Computed values

Sn3Si5 in I-42m by GFN1-xTB (tight binding) (remark: doubtful: the cell and its end members may not have kept one structure) → energy of mixing from Sn and Si in the I41/amd structure 9.084 meV/atom